Crystal	Space group	Case	Theory	Remark	Electron effective mass m* [m0]	experimental value
ordered Ca0.5Sr0.5SnO3	No. 123	-	MS2	-	0.22	-
ordered InGa0.5Al0.5O3	No. 8	-	vdW-DF-cx	-	0.22	-
copper diphosphide (CuP2)	No. 14	+1.6% strain applied along the [010] axis	GGA-PBEsol	-	0.73	-
BSbO4	No. 181	-	GGA-PBEsol	-	0.42	-
ordered Mg0.5Zn0.5O	No. 156	+1% isotropic strain within the (10-10) plane	GGA-PBE	-	0.25	-
AlB6N7	No. 42	P = 2 GPa	GFN1-xTB (tight binding)	-	0.79	-
sodium tetrahydroxyborate (NaH4BO4)	No. 14	P = 0.5 GPa	PBE+D3(BJ)	-	0.54	-
ordered Hf0.5Zr0.5GeO4	No. 12	+1% strain applied along the [010] axis	r²SCAN	-	0.35	-
TiSi3O8	No. 156	-	r²SCAN+rVV10	doubtful	4.87	-
HfWO5	No. 6	shear strain of +1.2% between the [010] and [001] directions	GGA-PBEsol	-	0.62	-
galena (PbS)	Fm-3m	-	r²SCAN	-	0.17	electron mass 0.1 m_e
YIn2N3	No. 164	-	optB88-vdW	-	0.14	-